Q: What does DFT (r2SCAN) give for S at the Σ5 symmetric tilt grain boundary with [001] tilt axis and (210) GB plane in bcc Mo (substitutional at the most open Mo site, one solute per 0.89 nm²) (remark: this method missed its lab check)?
A: The segregation energy from a substitutional site in bulk Mo (negative if bound) is -0.79 eV.